First-principles data

Within r²SCAN+SOC, Zr incorporated on the Nb sublattice (Zr_Nb) (site 1 of 2) in hexagonal AlZnNb4C2 (space group #187) (substitution level 1/16) is found to have a density of states within about 0.4 eV of the Fermi energy of 0.410 states/eV per atom.
A neutral Pt-on-Se antisite (site 3 of 6) in TiPt4S4Se6 (space group P3m1) (45-atom cell) was studied in SCAN+rVV10, where its density of states within about 0.4 eV of the Fermi energy equals 0.177 states/eV per atom.
P substituting for Se (site 3 of 3) in TiMo3S5Se3 (space group P3m1) (1 in 9) was studied in MS-B86bl, where its density of states within about 0.4 eV of the Fermi energy equals 0.241 states/eV per atom.
A neutral As vacancy (V_As) in tetragonal NbYAsO (space group #129) (32-atom simulation cell) was studied in PBEsol, where its density of states within about 0.4 eV of the Fermi energy equals 0.374 states/eV per atom.
Na incorporated on the Ti sublattice (Na_Ti) in tetragonal AgTi2 (space group #139) (substitution level 1/18) was studied in PBEsol, where its density of states within about 0.4 eV of the Fermi energy equals 0.799 states/eV per atom.
Within r2SCAN, a neutral Mg vacancy (next to 10 Mg and 2 Y) in Mg5Y (space group R32) (24-atom cell) is found to have a density of states within about 0.4 eV of the Fermi energy of 0.587 states/eV per atom.
Co substituting for Fe (next to 1 Al and 13 Fe) in Fe8Al (space group I4/mmm) (1 in 24) was studied in HSEsol, where its density of states within about 0.4 eV of the Fermi energy equals 0.378 states/eV per atom, its spin polarization ratio near the Fermi energy equals -44.53 %, its M_tot per cell equals 66.2 μB and its largest local magnetic moment (spin contribution) equals 3.033 μB.
Neutral antisite Ga on the Au sublattice (Ga_Au) in orthorhombic SnGaAuZr (space group #47) (32-atom simulation cell) was studied in r²SCAN+SOC, where its density of states within about 0.4 eV of the Fermi energy equals 0.396 states/eV per atom.
A neutral Li interstitial defect (Li_i) in cubic Fe4MnCuO8 (space group #216) (28-atom simulation cell) was studied in r²SCAN+rVV10, where its density of states within about 0.4 eV of the Fermi energy equals 0.408 states/eV per atom, its spin polarization ratio near the Fermi energy equals 37.90 %, its M_tot per cell equals 48.55 μB and its largest local magnetic moment (spin contribution) equals 4.101 μB.
Within SCAN+rVV10, YPtAuIn (space group F-43m) is found to have a density of states within about 0.4 eV of the Fermi energy of 0.428 states/eV per atom.
Within PBEsol, orthorhombic ZnCu2O3 (space group #59) is found to have a density of states within about 0.4 eV of the Fermi energy of 0.341 states/eV per atom.
Within r²SCAN+rVV10, PbGeSi14C4 (space group P1) is found to have a density of states within about 0.4 eV of the Fermi energy of 0.048 states/eV per atom.
monoclinic Ni3CoGe4 (space group #6) was studied in PBEsol, where its density of states within about 0.4 eV of the Fermi energy equals 0.355 states/eV per atom.
A neutral Pd vacancy (V_Pd) (site 4 of 7) in orthorhombic Ag3Pd13 (space group #38) (32-atom simulation cell) was studied in TM, where its density of states within about 0.4 eV of the Fermi energy equals 1.330 states/eV per atom.
N incorporated on the O sublattice (N_O) (next to 2 Ta) in tetragonal barium iron tantalate (space group #123) (substitution level 1/24) was studied in HSE12s (remark: not the ground state), where its density of states within about 0.4 eV of the Fermi energy equals 0.066 states/eV per atom, its spin polarization ratio near the Fermi energy equals 46.20 % and its largest local magnetic moment (spin contribution) equals 4.220 μB.
Within HSE06, Cd incorporated on the Fe sublattice (Cd_Fe) in L12 Fe3Ge (substitution level 1/24) is found to have a density of states within about 0.4 eV of the Fermi energy of 0.296 states/eV per atom, a spin polarization ratio near the Fermi energy of -32.50 %, a M_tot per cell of 65.11 μB and a largest local magnetic moment (spin contribution) of 3.056 μB.
Within HISS, rhombohedral Ga2Al3Zn3 (space group #166) (remark: doubtful: it relaxed to a cell whose proportions differ from the given one's by over 8%) is found to have a density of states within about 0.4 eV of the Fermi energy of 0.267 states/eV per atom, a Hill-averaged shear modulus G_H of 44.18 GPa, a Young's modulus E in the Hill approximation of 111.4 GPa, a C11 of 137.8 GPa, a C12 of 53.62 GPa and a C13 of 49.18 GPa.
Within HSE06, a neutral Ir vacancy (Vac_Ir) (site 2 of 2) in hexagonal Ir6MoV (space group #187) (24-atom simulation cell) is found to have a density of states within about 0.4 eV of the Fermi energy of 0.387 states/eV per atom.
Within r2SCAN, a neutral He interstitial defect (He_i) in hexagonal BiInMg14 (space group #187) (48-atom simulation cell) is found to have a density of states within about 0.4 eV of the Fermi energy of 0.376 states/eV per atom.
Within rVV10, P incorporated on the Ga sublattice (P_Ga) in hexagonal gallium telluride (space group #194) (x_P = 25%) is found to have a density of states within about 0.4 eV of the Fermi energy of 0.253 states/eV per atom.
A neutral P vacancy in BaZn3P3 (space group Pm-3n) (28-atom cell) was studied in vdW-DF, where its density of states within about 0.4 eV of the Fermi energy equals 0.214 states/eV per atom.
A neutral B vacancy (Vac_B) (3-fold site) in monoclinic VB3 (space group #12) (24-atom simulation cell) was studied in r2SCAN, where its density of states within about 0.4 eV of the Fermi energy equals 0.266 states/eV per atom.
Within r2SCAN, Ba3Co4Ge4 (space group I-43m) (remark: doubtful: a missing or small moment may come from starting with too little spin, or none) is found to have a density of states within about 0.4 eV of the Fermi energy of 0.745 states/eV per atom.
A neutral Mg vacancy (V_Mg) (9-fold site) in tetragonal ScLa3Mg4 (space group #123) (32-atom simulation cell) was studied in AM05, where its density of states within about 0.4 eV of the Fermi energy equals 1.141 states/eV per atom.
Neutral antisite Sc on the La sublattice (Sc_La) in rhombohedral ScY3La3Se8 (space group #166) (30-atom simulation cell) was studied in r²SCAN+SOC, where its density of states within about 0.4 eV of the Fermi energy equals 0.534 states/eV per atom.
Neutral interstitial Al (Al_i) in tetragonal AlIn2Te4 (space group #121) (28-atom simulation cell) was studied in optB86b-vdW, where its density of states within about 0.4 eV of the Fermi energy equals 0.209 states/eV per atom.
Neutral antisite Pd on the Y sublattice (Pd_Y) in trigonal Al5PdY3 (space group #157) (27-atom simulation cell) was studied in PBEsol, where its density of states within about 0.4 eV of the Fermi energy equals 0.465 states/eV per atom.
Within HSE06, a neutral Ta vacancy (V_Ta) in tetragonal MnTa2 (space group #139) (27-atom simulation cell) is found to have a density of states within about 0.4 eV of the Fermi energy of 0.498 states/eV per atom.
Li incorporated on the Ni sublattice (Li_Ni) in D019 SnNi3 (substitution level 1/18) was studied in r2SCAN, where its density of states within about 0.4 eV of the Fermi energy equals 0.729 states/eV per atom.
Ge incorporated on the Sn sublattice (Ge_Sn) in monoclinic Bi2SnPd6 (space group #8) (substitution level 1/4) was studied in r²SCAN+SOC, where its density of states within about 0.4 eV of the Fermi energy equals 0.369 states/eV per atom.
Neutral antisite Re on the Si sublattice (Re_Si) (6-fold site) in trigonal ReTaSi (space group #157) (27-atom simulation cell) was studied in rev-vdW-DF2, where its density of states within about 0.4 eV of the Fermi energy equals 0.549 states/eV per atom.
Within PBEsol, Sb incorporated on the Sn sublattice (Sb_Sn) in tetragonal SnCo2Mg (space group #123) (substitution level 1/8) is found to have a density of states within about 0.4 eV of the Fermi energy of 0.698 states/eV per atom.